Calculated properties

According to DD-PBE0 on HSE06 geometries, a vacancy of Ga in wurtzite GaN (space group P63mc) (charge -2, spin 1/2, about Cs symmetry, nucleus: Ga with 4 N at 1.85 to 1.98 Å, 3.86 Å from the atom with the most spin, mean of 2 alike) has a ⁶⁹Ga quadrupole coupling constant of -30.1 MHz and a spin density integrated over the atom's Voronoi cell of -0.001 electrons.